SrCdGeS4 (Ama2): calculated and measured properties

### Density
| source | value | notes |
|---|---|---|
| r2SCAN meta-GGA | 3.83 g/cm³ | calculated |
| r²SCAN+rVV10 | 3.92 g/cm³ | calculated |
| experiment | 3.908 g/cm³ | orthorhombic, calculated from lattice parameters |

### Band gap
| source | value | notes |
|---|---|---|
| HSE06 hybrid DFT | 3.35 eV | calculated |
| G0W0@r²SCAN | 3.94 eV | calculated |
| r²SCAN+rVV10 | 2.64 eV | calculated |
| r2SCAN meta-GGA | 2.72 eV | calculated |
| experiment | 2.6 eV | orthorhombic |